amorphous InGaZnO4 of low density (4.75 g/cm³), In atom (bonded to 6 O at 2.15 to 2.27 Å), defect-free, quenched sample 1 by HSE06 on r2SCAN geometries (remark: such values missed their lab check, which had only other elements; a learned potential made the glass) -> QCC C_Q for In-115 168 MHz